## triclinic Sn2AgTlCl6 in P1
r2SCAN+rVV10 results
Sn 5s-band center vs. VBM (occupied states): -4.52 eV
number of 5p electrons per tin atom in filled states: 1.4
number of 3p electrons per chlorine atom in filled states: 5.4
Cl 3p-band center vs. VBM (occupied states): -2.57 eV

## BaLuCuSe2S in Cmcm
r2SCAN results
Cu 3d-band center vs. VBM (occupied states): -1.87 eV
number of 4p electrons per selenium atom in filled states: 5.0
Se 4p-band center vs. VBM (occupied states): -2.63 eV
number of 3p electrons per sulfur atom in filled states: 5.0
S 3p-band center vs. VBM (occupied states): -3.53 eV

## orthorhombic SnSr2BaSe4 in Imma
r2SCAN+rVV10 results
Se 4p-band center vs. VBM (occupied states): -1.61 eV

## tetragonal Pa2RbBr11 in I4/mcm
r2SCAN+rVV10 results
Br 4p-band center vs. VBM (occupied states): -1.24 eV

## trigonal Pb4I3Br5 in P3m1
r2SCAN+rVV10 results
Br 4p-band center vs. VBM (occupied states): -1.87 eV

## trigonal La2H2ICl3 in P3m1
r2SCAN+rVV10 results
I 5p-band center vs. VBM (occupied states): -1.09 eV
number of 3p electrons per chlorine atom in filled states: 5.4
Cl 3p-band center vs. VBM (occupied states): -2.71 eV

## monoclinic NpK2SbSe4 in P2/m
r2SCAN+rVV10 results
Sb 5s-band center vs. VBM (occupied states): -8.94 eV
number of 5p electrons per antimony atom in filled states: 2.3
number of 4p electrons per selenium atom in filled states: 4.8
Se 4p-band center vs. VBM (occupied states): -3.01 eV

## Ag2InGaS4 in I-4
r2SCAN results
Ga 4s-band center vs. VBM (occupied states): -8.09 eV
number of 4p electrons per gallium atom in filled states: 1.7
number of 3p electrons per sulfur atom in filled states: 4.7
S 3p-band center vs. VBM (occupied states): -3.01 eV